Simulation summary

Ce2 O6 Zr1 (space group P-3m1, No. 164), (0001) in-plane biaxial strain of -0.8%; PBE; E(ε) − E(0): 1.446 meV per atom; half-trace of the in-plane stress tensor (compression negative): -2.031 GPa
W2MoO9 (space group Cmmm), -2% uniaxial strain along [010]; PET-MAD-S 1.6 (machine-learned potential); E(ε) − E(0): 6.762 meV per atom; uniaxial stress (+ tensile, − compressive): -7.482 GPa
Mo6PtAl (space group Pm-3), +2% uniaxial strain along [001]; SevenNet-0 (machine-learned potential); E(ε) − E(0): 6.995 meV per atom; uniaxial stress (+ tensile, − compressive): 7.085 GPa
La1 O3 Y1 (space group P3m1, No. 156), +2.4% strain along [1-100], no Poisson relaxation; LDA; E(ε) − E(0): 6.004 meV per atom; uniaxial stress (+ tensile, − compressive): 5.434 GPa
novgorodovaite (CaCH2O3Cl), biaxially strained by -1.5% in the (001) plane, cell otherwise fixed; PET-OMat-S+D3(BJ) (machine-learned potential); E(ε) − E(0): 2.857 meV per atom; half-trace of the in-plane stress tensor (compression negative): -2.719 GPa
forsterite (Mg2SiO4) (space group Pnma, No. 62), uniaxially strained by -0.75% along [100]; PET-MAD-S 1.6 (machine-learned potential); E(ε) − E(0): 0.316 meV per atom; uniaxial stress (+ tensile, − compressive): -1.313 GPa
Au3 K3 Sb2 (space group R-3m, No. 166), +1.5% strain along [0001], no Poisson relaxation; PET-OMat-S (machine-learned potential); E(ε) − E(0): 0.800 meV per atom; uniaxial stress (+ tensile, − compressive): 0.519 GPa
Bi1 Cd1 Sb1 Sn1 (space group Pmm2, No. 25), (100) in-plane biaxial strain of -2%; LDA (remark: doubtful: it relaxed to a cell whose proportions differ from the given one's by over 8%); E(ε) − E(0): 4.404 meV per atom; half-trace of the in-plane stress tensor (compression negative): -1.416 GPa